Calculated properties

At the LDA (VWN) level, MnCu₅ in P2/m, monoclinic shows a magnetic moment of 0.59 μB/atom.